First-principles data

formula  space group  system  method  calculated band gap [eV]
Nb4S3Se5  P3m1, trigonal  +2.4% uniaxial strain along [1-100]  HISS  0.00
GeSn2C3  P3m1, trigonal  -  B3PW91  2.44